With harmonic transition-state theory on optB88-vdW//rev-vdW-DF2, we obtain for the reaction Mo(CH2CHCH2)4* → Mo(CH2CHCH2)3(CH2CHCH)* + H* on Mo(110) precovered with 2.9 CH2CHCH2 per nm² (1.75 nm² cell) (remark: the same calculation in rev-vdW-DF2 missed its lab check on clean surfaces' barriers; the layer rearranges into a higher form than its reference, and a lower one may exist; the search may have missed a lower arrangement of the layer; a lower path may have been missed; may be too fast, as any rise to the separated fragments isn't counted) a log10 of the forward rate coefficient in s⁻¹ at 200 °C of 6.8, a log10 of the forward rate coefficient in s⁻¹ at 300 °C of 8.0 and a log10 of the forward rate coefficient in s⁻¹ at 400 °C of 8.8.

Calculations on the reaction Ir(C2H4)2(acac)* → Ir(C2H4)2* + acac* on Ir(211) precovered with 7.7 CO per nm² (1.82 nm² cell, acac: acetylacetonate) with harmonic transition-state theory on RPBE//rev-vdW-DF2 (remark: the barrier may be too high, as the path starts above the reactants' lowest state; DFT didn't follow the whole path; may be too fast, as any rise to the separated fragments isn't counted; the reactant is unbound in this method, so this means little) yield a log10 of the forward rate coefficient in s⁻¹ at 200 °C of 4.0, a log10 of the forward rate coefficient in s⁻¹ at 300 °C of 5.6 and a log10 of the forward rate coefficient in s⁻¹ at 400 °C of 6.7.